First-principles data

At the r²SCAN level, RuK2O2Cl4 (I4/mmm) shows a frequency of the highest optical mode at Γ in the computed cell of 910.5 cm^-1.
At the PET-OMat-S (machine-learned potential) level, Ir3Fe (P4/mmm) ((001) biaxial strain, ε = +1.5%) shows a frequency of the highest optical mode at Γ in the computed cell of 217.0 cm^-1, a strain energy of 7.417 meV atom⁻¹ and an average in-plane stress (σxx + σyy)/2 (tensile > 0) of 5.631 GPa.
At the EAM (force field) level, Au4Zr (I4/m) shows a frequency of the highest optical mode at Γ in the computed cell of 147.0 cm^-1.
At the r²SCAN level, scheelite-type YVO4 (I41/a) shows a frequency of the highest optical mode at Γ in the computed cell of 847.4 cm^-1.
At the r²SCAN level, BaSrCaF6 (Imm2) shows a frequency of the highest optical mode at Γ in the computed cell of 348.9 cm^-1 and a ΔH_mix relative to Ba2CaF6 (Immm) and Sr2CaF6 (Immm) of 9.630 meV atom⁻¹.
According to HSE06, Mg2AsP7 (P1) has a frequency of the highest optical mode at Γ in the computed cell of 495.4 cm^-1 and a ΔH_mix relative to MgP4 (P21/c) and MgAs4 (P21/c) of 11.29 meV atom⁻¹.
At the PET-OMat-S (machine-learned potential) level, half-Heusler MgPtSb (F-43m) shows a frequency of the highest optical mode at Γ in the computed cell of 238.5 cm^-1.
At the r²SCAN level, Cd3Sc3As3SeS2 (Cm) shows a frequency of the highest optical mode at Γ in the computed cell of 330.2 cm^-1 and a ΔH_mix relative to CdScAsS (R3m) and CdScAsSe (R3m) of -0.075 meV atom⁻¹.
According to r²SCAN, GaMn2Si (Immm) (remark: doubtful) has a frequency of the highest optical mode at Γ in the computed cell of 309.1 cm^-1.
At the r²SCAN level, PbYGe (Pm) shows a frequency of the highest optical mode at Γ in the computed cell of 188.3 cm^-1 and a ΔH_mix relative to YGe2 (Cmcm) and YPb2 (Cmcm) of 74.60 meV atom⁻¹.
According to MACE-MPA-0 (machine-learned potential), Au4Ru4Mo3Ta (Imm2) has a frequency of the highest optical mode at Γ in the computed cell of 175.8 cm^-1.
According to r²SCAN, LiAg2AsTe4 (I-4) has a frequency of the highest optical mode at Γ in the computed cell of 341.6 cm^-1.